First-principles data

VCuAu2 (No. 123) / r²SCAN / absorption cross section per unit volume of a small sphere in water from 400 to 700 nm 15 μm²/μm³ / absorption cross section per unit volume of a small sphere in water from 700 to 1350 nm 4.3 μm²/μm³
Sc5Ni9Si7 (P-6) / r²SCAN / absorption cross section per unit volume of a small sphere in water from 400 to 700 nm 15 μm²/μm³ / absorption cross section per unit volume of a small sphere in water from 700 to 1350 nm 4.1 μm²/μm³
Mg3Pd2Al (Fd-3m) / r²SCAN / absorption cross section per unit volume of a small sphere in water from 400 to 700 nm 16 μm²/μm³ / absorption cross section per unit volume of a small sphere in water from 700 to 1350 nm 5.6 μm²/μm³
Sr2MgIr3As4 (P-4m2) / r²SCAN / absorption cross section per unit volume of a small sphere in water from 400 to 700 nm 26 μm²/μm³ / absorption cross section per unit volume of a small sphere in water from 700 to 1350 nm 7.9 μm²/μm³